Simulation summary

Q: What does PBE0-D3(BJ)//ωB97X-D3(BJ) give for the gas-phase dissociative ionization e⁻ + Zr(tBu)Cl3 → Zr(tBu)Cl2⁺ + Cl + 2 e⁻ (remark: not checked against measurements)?
A: The thermochemical threshold at 0 K is 11.55 eV.

Task: estimate the B3LYP-D4/C-PCM result for the first transition state in the aqueous cleavage of the Si-N bond of Si(OSiH3)2(NH2)-NHSiH3 (a cluster model of silicon oxynitride) by OH⁻ (3 further explicit waters, etchant at 1 mol/L, associative path; at this point: Si-O forms).
Answer: r(Si–N_leaving) 1.709 Å, imaginary-mode frequency νi (magnitude) 71 cm⁻¹, length of the forming Si–O bond 2.733 Å and angle θ between the incipient bond and the bond to the leaving group (LG) 76 deg

Task: estimate the r²SCAN result for a-In2O3 with interstitial O (charge -2, as an oxide ion, with O bonded to In at 2.11 Å, In at 2.12 Å, In at 2.26 Å, In at 2.47 Å) (remark: a learned potential made the glass).
Answer: maximum harmonic wavenumber ν̃_max of the defect atoms, host held fixed 589 cm⁻¹ and net Bader charge of that oxygen atom -1.29 e

Q: What does r2SCAN+rVV10//rev-vdW-DF2 give for Si-terminated IrSi(011) slab (axes b < a < c) carrying adsorbed CH3Cl (remark: the same calculation in rev-vdW-DF2 missed its lab check)?
A: The adsorption energy E_ads (negative = bound) is -0.60 eV and the energy of formation from CH4(g), HCl(g) and H2(g) is 0.34 eV.

Task: estimate the r²SCAN result for a silicon dangling bond back-bonded to three carbon atoms near the interface of Al2O3 with the (0001) face of 4H-SiC (0.8 Å into the 4H-SiC from interface 1, the Si face, (0001), of 4H-SiC against Al2O3, total charge +1, reaction: Si-H + H in a bond of the channel → bare Si + H2) (remark: one path at one site in one model; an end point may not be fully relaxed; more than one step, with one saddle converged; the same calculation in HSE06 missed its lab check).
Answer: Ea,fwd 0.08 eV

Task: estimate the r2SCAN on r2SCAN+rVV10 geometries result for a freestanding (110)-oriented Hf0.5Zr0.5O2 thin film 8 cation layers thick, cut from the ferroelectric orthorhombic Pca2_1 phase (spontaneous polarization along c, Hf/Zr/Hf/Zr plane sequence, top and bottom surfaces each with 3 H2O added per 37 Å²) (remark: not checked against measurements; sensitive to the arrangement of H).
Answer: absolute electrostatic potential energy difference between the vacuum regions on either side of the slab 0.01 eV

Q: What does PBE0-D3(BJ)/SMD//B3LYP-D4 with no outer waters give for the aqueous conversion of [Mg(C3H2O4)(H2O)4] (octahedral, singlet, ligand bound by 2 carboxyl O) to [Mg(C3H2O4)(H2O)5] (octahedral, singlet, ligand bound by 1 carboxyl O) (balanced by liquid water; ligand, in any protonation state: malonate) (remark: not checked against measurements)?
A: The standard Gibbs energy change at 25 °C is 20.9 kJ/mol.

Task: estimate the HSE06//r2SCAN+rVV10 result for the removal of one surface atom as H2O(g) on rearranged OH-bearing amorphous Ta2O5 surface at an adsorbed HF coverage of 4.7 nm⁻² (simulation cell with a 1.27 nm² cross-section parallel to the surface) (remark: not checked against measurements; a rebuilt layer, which a real surface needn't reach; an upper bound; one patch of a glass that a learned potential made).
Answer: energy required for removal at the least strongly held site found, any ligands being taken from the surface 0.76 eV

Q: What does DD-PBE0 give for interstitial O2 in a-InGaZnO with In:Ga:Zn = 1:3:2 (site next to a void, relaxing at q = 0 to triplet O2 with no O–metal bonds, Fermi level at the CBM, referenced to gas-phase O2) (remark: a learned potential made the glass; not checked against measurements, and a related check on crystals missed; without dispersion; one site in one model)?
A: The ΔEf (charge 0) is 1.07 eV, the ΔEf (charge -1) is -0.68 eV and the ΔEf (charge -2) is -1.44 eV.

Q: What does transition-state theory with Eckart tunneling on ωB97M-V//ωB97X-D3(BJ) give for the gas-phase reaction Ru(C2H5)Cp(CO)2 + Si(OH)(NH2)3 → Ru(OSi(NH2)3)Cp(CO)2 + C2H6 (second reactant: a molecular model of a silanol on nitride; surface modeled: silicon nitride) (remark: not checked against measurements)?
A: The log10 of the high-pressure-limit rate constant (cm³ molecule⁻¹ s⁻¹) at 100 °C is -44.2, the log10 of the high-pressure-limit rate constant (cm³ molecule⁻¹ s⁻¹) at 200 °C is -38.4, the log10 of the high-pressure-limit rate constant (cm³ molecule⁻¹ s⁻¹) at 300 °C is -34.5 and the log10 of the high-pressure-limit rate constant (cm³ molecule⁻¹ s⁻¹) at 400 °C is -31.8.

Q: What does a collision-limit estimate on ωB97M-V//PBE0-D3(BJ) give for the gas-phase reaction HfI(OMe)3 → HfI(OMe)2 + OMe (remark: not checked against measurements)?
A: The log10 of an upper bound on the high-pressure rate constant in s⁻¹ at 200 °C is -35.0, the log10 of an upper bound on the high-pressure rate constant in s⁻¹ at 300 °C is -25.4 and the log10 of an upper bound on the high-pressure rate constant in s⁻¹ at 400 °C is -18.7.

Q: What does r²SCAN give for 1/2[1-10](111) slip in AuAl2 (Fm-3m) (slip plane in the smaller of the interplanar spacings, 0.87 Å)?
A: The Burgers vector magnitude of the slip is 4.251 Å.